Computed values

formula	symmetry	method	remark	result
YSiTe<sub>3</sub>	R-3, #148	HSE06	-	theoretical electronic band gap 1.60 eV
RaSr<sub>2</sub>I<sub>6</sub>	P31m, #157	r2SCAN+rVV10	-	magnetic moment 0.00 μB per atom
KCr<sub>2</sub>F<sub>6</sub>	Fdd2, #43	r2SCAN+U	the magnetic order is undecided	magnetic moment 0.78 μB per atom
TeO3	R32	PBE	-	magnetic moment 0.00 μB per atom
Gd<sub>2</sub>Ta<sub>3</sub>N<sub>5</sub>	P6<sub>3</sub>/mmc, #194	r²SCAN	-	magnetic moment 1.40 μB per atom
Sr6Sn2OF	Fm-3m	r²SCAN	-	bulk elastic modulus 41 GPa
V<sub>6</sub>BeSn	Pm-3, #200	PBE	-	site magnetic moment (max.) 0.25 Bohr magnetons; saturation magnetization 0.23 T; unsigned degree of spin polarisation at E<sub>F</sub> 14 %; energy gain of the FM state over the most stable alternative spin configuration 5 meV per magnetic atom
AgRuO<sub>3</sub>	Pnma, #62	r²SCAN	-	cell volume per atom 11.1 Å3/atom
Rb(HF)F·H2O	P21	r2SCAN+rVV10	-	E<sub>f</sub> -1.83 eV/atom
La<sub>2</sub>ZnCoO<sub>6</sub>	R-3, #148	r2SCAN+U	-	E<sub>f</sub> -2.59 eV/atom
NaCl<sub>3</sub> (sodium trichloride)	Pnma, #62	r²SCAN	-	D<sub>calc</sub> 2.25 g/cm³; ΔE vs. competing phases 72 meV/atom; cohesion energy 2.27 eV/atom
NaY<sub>2</sub>F<sub>7</sub>	Cmc2<sub>1</sub>, #36	PBE	-	cell volume per atom 14.6 Å3/atom
NbW<sub>2</sub>MoB<sub>4</sub>	Amm2, #38	r²SCAN	-	cell volume per atom 10.6 Å3/atom
OsOF<sub>3</sub>	Cc, #9	r²SCAN	-	D<sub>calc</sub> 6.96 g/cm³; ΔE vs. competing phases 17 meV/atom; cohesion energy 4.46 eV/atom
K2NiMnCl6	P21/c	r2SCAN+U+rVV10	-	E<sub>f</sub> -1.71 eV/atom
Cs<sub>2</sub>PdGeCl<sub>6</sub>	Fm-3m, #225	r2SCAN+rVV10	-	cell volume per atom 26.4 Å3/atom